* BiRuTaO₇ (space group P6₃mc): r²SCAN+rVV10 calculated density 7.15 g cm⁻³, energy above the lowest-energy combination of other phases 191 meV/atom, E_coh 5.43 eV/atom
* Ti₈Cr₄InSn₃ (space group P4̄3m): r2SCAN maximum local magnetic moment 3.32 μ_B, μ0M 0.04 T, absolute value of the spin polarization at EF 86 %
* SnSe₃ (space group Pnma): r²SCAN+rVV10 cell volume per atom 28.4 Å^3/atom
* Nb₃C (space group P3̄1m): r2SCAN net spin moment 0.00 Bohr magnetons per atom
* LaRhCuZn (space group Pmma): r²SCAN+rVV10 calculated density 8.63 g cm⁻³, energy above the lowest-energy combination of other phases 122 meV/atom, E_coh 4.37 eV/atom, total density of states (TDOS) at EF 0.61 per eV per atom
* GaVO₃ (space group P1̄): r²SCAN+U cell volume per atom 10.9 Å^3/atom
* CoIr₃ (space group I4/mmm): r2SCAN (remark: not an altermagnet) degree of spin polarisation of a current flowing in the best direction 0.00 %, largest altermagnetic band splitting 0.00 eV, average altermagnetic spin splitting 0.000 eV
* Cd₂Au₂S₃ (space group F222): r2SCAN calculated density 6.93 g cm⁻³, energy above the lowest-energy combination of other phases 82 meV/atom, E_coh 2.98 eV/atom
* Zn₂Co₃AlS₈ (space group P4̄3m): r2SCAN calculated density 4.32 g cm⁻³, energy above the lowest-energy combination of other phases 8 meV/atom, E_coh 3.95 eV/atom
* HgBe₃O₄ (space group Pca2₁): r²SCAN+rVV10 net spin moment 0.00 Bohr magnetons per atom
* Ga3WN5 (space group P21): r2SCAN calculated density 6.54 g cm⁻³, energy above the lowest-energy combination of other phases 114 meV/atom, E_coh 4.97 eV/atom
* TlLa₂InO₆ (space group P2₁/c): HSE06 cell volume per atom 14.5 Å^3/atom